First-principles data

* LaFeO2(O2) in P-1: r2SCAN+U bulk over shear modulus 2.53, longitudinal sound speed 5.61 km/s, transverse sound speed 2.86 km/s, mean sound speed 3.20 km/s, Debye temperature 405 K, minimum lattice thermal conductivity 1.1 W/(m K)
* BaMg3GeN4 in Cm: r2SCAN bulk over shear modulus 1.52, longitudinal sound speed 6.82 km/s, transverse sound speed 4.04 km/s, mean sound speed 4.47 km/s, Debye temperature 557 K, minimum lattice thermal conductivity 1.5 W/(m K)
* La-Au-Ga compound La8AuGa2 in C2/m: r2SCAN (remark: metallic, and in good metals electrons carry most of the heat) bulk over shear modulus 2.89, longitudinal sound speed 2.82 km/s, transverse sound speed 1.37 km/s, mean sound speed 1.54 km/s, Debye temperature 146 K, minimum lattice thermal conductivity 0.31 W/(m K)
* MgCoO2 (magnesium cobalt oxide) in P21/m: r2SCAN+U bulk over shear modulus 1.72, longitudinal sound speed 7.94 km/s, transverse sound speed 4.54 km/s, mean sound speed 5.04 km/s, Debye temperature 709 K, minimum lattice thermal conductivity 2.1 W/(m K)
* La12Mn5C15 (lanthanum manganese carbide) in P-62m: r2SCAN (remark: metallic, and in good metals electrons carry most of the heat) bulk over shear modulus 1.91, longitudinal sound speed 5.14 km/s, transverse sound speed 2.86 km/s, mean sound speed 3.18 km/s, Debye temperature 363 K, minimum lattice thermal conductivity 0.89 W/(m K)
* Hf-Cu-In compound Hf4CuIn in P4/mmm: r2SCAN (remark: metallic, and in good metals electrons carry most of the heat) bulk over shear modulus 1.85, longitudinal sound speed 3.99 km/s, transverse sound speed 2.24 km/s, mean sound speed 2.49 km/s, Debye temperature 272 K, minimum lattice thermal conductivity 0.63 W/(m K)
* La5MnOs3O16 (lanthanum manganese osmium oxide) in P-1: r2SCAN+U bulk over shear modulus 2.44, longitudinal sound speed 5.38 km/s, transverse sound speed 2.77 km/s, mean sound speed 3.10 km/s, Debye temperature 393 K, minimum lattice thermal conductivity 1.1 W/(m K)
* AgCu2SbSe4 in I-42m: r2SCAN bulk over shear modulus 3.14, longitudinal sound speed 3.81 km/s, transverse sound speed 1.80 km/s, mean sound speed 2.03 km/s, Debye temperature 209 K, minimum lattice thermal conductivity 0.49 W/(m K)
* Ag3 C6 K2 N6 Na1 in P-31m: r2SCAN bulk over shear modulus 2.84, longitudinal sound speed 3.24 km/s, transverse sound speed 1.59 km/s, mean sound speed 1.78 km/s, Debye temperature 196 K, minimum lattice thermal conductivity 0.49 W/(m K)
* Ta2S in Pbcm: r2SCAN (remark: metallic, and in good metals electrons carry most of the heat) bulk over shear modulus 2.03, longitudinal sound speed 4.61 km/s, transverse sound speed 2.51 km/s, mean sound speed 2.80 km/s, Debye temperature 321 K, minimum lattice thermal conductivity 0.79 W/(m K)
* C10H5BrCl2N2 in P21: r2SCAN+rVV10 bulk over shear modulus 2.65, longitudinal sound speed 3.12 km/s, transverse sound speed 1.56 km/s, mean sound speed 1.75 km/s, Debye temperature 223 K, minimum lattice thermal conductivity 0.63 W/(m K)
* Eu-Hg compound EuHg3 in P63/mmc: r2SCAN (remark: metallic, and in good metals electrons carry most of the heat) bulk over shear modulus 3.22, longitudinal sound speed 2.22 km/s, transverse sound speed 1.04 km/s, mean sound speed 1.17 km/s, Debye temperature 118 K, minimum lattice thermal conductivity 0.27 W/(m K)